Simulation summary

- atomic O adsorbed on Ru(0001) precovered with 5.9 I per nm², 1.02 nm² cell: rev-vdW-DF2 shortest O–Ru bond length between adsorbate and surface 1.95 angstrom